Simulation summary

Compound & Space group & Theory & Result & experiment \\
\hline
La7Pt2Ag2 & Imm2, No. 44 & DFT-r2SCAN & magnetic moment 0.00 μB per atom & - \\
V2Te3 & P-1, No. 2 & DFT-r2SCAN & absolute local spin moment on Te including SOC 0.16 μ_B; net spin moment μ_S from a spin-orbit calculation 4.13 μB per formula unit & - \\
Pt12Cu3Ga & P4/mmm, No. 123 & DFT-r2SCAN & ⟨ε_2^inter⟩ (800–2500 nm) 67 & - \\
C18H18O4 & P-1, No. 2 & r2SCAN+rVV10 & effective mass of electrons 15.00 m0 & - \\
La2Ni3Si2 & P2_1/c, No. 14 & DFT-r2SCAN & computed energy band gap 0.00 eV & - \\
InTeS2 & R-3m, No. 166 & r2SCAN+rVV10 & plasma energy 3.60 eV; root mean square (RMS) electron velocity on the Fermi surface 6.15 ×10⁵ m/s; figure of merit ρ_0λ 24.6 ×10⁻¹⁶ Ω m²; ω_p,min 1.82 eV; max. plasma freq. 4.22 eV; product of resistivity and electron mean free path along the most favourable axis 18.4 ×10⁻¹⁶ Ω m² & - \\
SrIrPtAl5 & Imm2 & DFT-r2SCAN & bare conduction-electron plasma energy E_p 4.77 eV; lowest of the three principal unscreened plasma energies 3.95 eV; lowest plasmon energy ħω_pl 15.17 eV; LSPR quality factor −ε′/ε″ (λ = 633 nm) 0.61; solar absorptance of an opaque sample 38 %; visible light transmittance of a 10 nm film 36 % & - \\
Cu2SiTe3 & Imm2, No. 44 & r2SCAN+rVV10 & rigidity modulus 27.7 GPa; Young modulus 72.2 GPa; Poisson coefficient 0.30; ρ_calc 5.81 g/cm³; modulus of hydrostatic compression 61.6 GPa; A_U 0.80 & Cu2SiTe3 (cubic or tetragonal): density = 5.47 g/cm³ (300 K) \\